Calculated properties

FeNaK2F6 (space group Fm-3m) by r2SCAN+U => highest magnetic moment on any atom 4.09 Bohr magnetons, magnetisation μ0M 0.00 T, energy by which FM order is favored over the best competing order -0.7 meV per magnetic atom